First-principles data

HfSi4WZr2 (space group Pm), -2% uniaxial strain along [010]; DFT (PBEsol); longest Hf bond length in the first coordination shell: 2.871 Å; mean lateral strain ε_lat: 0.693 %
HfS2Se2Sn (space group Pm), +1% uniaxial strain along [001]; PBE+D3(BJ); longest Hf bond length in the first coordination shell: 2.755 Å; mean lateral strain ε_lat: -0.250 %
Hf2TiS3Se3 (space group Cm), +0.75% biaxial strain in the (001) plane; r2SCAN+D3(BJ); longest Hf bond length in the first coordination shell: 2.656 Å; lattice strain perpendicular to the (001) planes: -0.345 %
HfO4Sn (space group Cmmm); DFT (PBEsol); longest Hf bond length in the first coordination shell: 2.080 Å
HfNbO8Ti2 (space group Pmmm), -2% biaxial strain in the (100) plane; DFT (PBE); longest Hf bond length in the first coordination shell: 2.050 Å; lattice strain perpendicular to the (100) planes: 1.571 %
Hf2O8TiZr (space group Pm), -3% biaxial strain in the (001) plane; DFT (PBEsol); longest Hf bond length in the first coordination shell: 2.207 Å; lattice strain perpendicular to the (001) planes: 3.564 %
Co4HfSi4Zr (space group C2/m), -0.8% biaxial strain in the (001) plane; DFT (PBEsol); longest Hf bond length in the first coordination shell: 3.037 Å; lattice strain perpendicular to the (001) planes: 0.639 %
Hf3N4Ti (space group Cmmm), +1% biaxial strain in the (100) plane; r2SCAN meta-GGA; longest Hf bond length in the first coordination shell: 2.251 Å; lattice strain perpendicular to the (100) planes: -0.651 %
HfTi3VN5 (space group Cm), +1% biaxial strain in the (100) plane; r2SCAN meta-GGA; longest Hf bond length in the first coordination shell: 2.216 Å; lattice strain perpendicular to the (100) planes: -0.665 %
HfO8Ti3 (space group Pm), +2% biaxial strain in the (001) plane; DFT (PBEsol); longest Hf bond length in the first coordination shell: 2.095 Å; lattice strain perpendicular to the (001) planes: -2.635 %
Hf4TiC5 (space group Immm), -1.6% biaxial strain in the (100) plane; r2SCAN meta-GGA; longest Hf bond length in the first coordination shell: 2.308 Å; lattice strain perpendicular to the (100) planes: 0.757 %
Hf3N5Zr2 (space group C2/m), -1.6% uniaxial strain along [001]; DFT (PBE); longest Hf bond length in the first coordination shell: 2.286 Å; mean lateral strain ε_lat: 0.361 %